amorphous SiO2 surface with an OH density of 4.1 nm⁻², HfCl4 adsorbed on a full inhibitor layer of trimethoxy(phenyl)silane (bound by SiPh(OMe)3 + H* → SiC8H11O2* + CH4O; 2.1 per nm²), 1.45 nm² cell, gas at 10 Pa
functional: transition-state theory on HSE06-D3(BJ)//r²SCAN+rVV10
remark: not checked against measurements; one patch of a glass that a learned potential made; the slab has a lower form; with estimated vibrations
log10 of the equilibrium fractional coverage by the intact molecule, ignoring reactions (250 °C): -1.1

polar o-HfO2 with 3.12% of the cations replaced by Ba and 1.56% of the O sites left vacant as compensation, (111) film at 0% biaxial strain, one quasi-random Hf31BaO63 cell, single domain, axis 1 the long one and 3 along the polarization as counted from fluorite
functional: DFT-LDA
remark: not checked against measurements
piezoelectric constant d33,f of a clamped film (along its normal): -1.92 pm/V

gas-phase reaction GaMe2(hfac) → GaMe2 + hfac, hfac: hexafluoroacetylacetonato
functional: ωB97M-V//PBE0-D3(BJ)
remark: not checked against measurements
bond dissociation enthalpy at 298 K: 473.7 kJ/mol
Gibbs energy of reaction at 298 K and 1 bar: 410 kJ/mol
Gibbs energy of reaction at 500 K and 1 bar: 366 kJ/mol
Gibbs energy of reaction at 700 K and 1 bar: 322 kJ/mol

reactant complex of the gas-phase reaction Hf(MeCp)2(CH3)2 + Si(OH)2(OSiH3)2 → Hf(OSi(OH)(OSiH3)2)(MeCp)(CH3)2 + MeCpH, singlet; second reactant: a molecular model of a geminal silanol; surface modeled: silica; MeCpH: 1-methylcyclopentadiene
functional: ωB97M-V//ωB97X-D3(BJ)
remark: not checked against measurements
enthalpy at 298 K relative to the separated reactants: -32.5 kJ/mol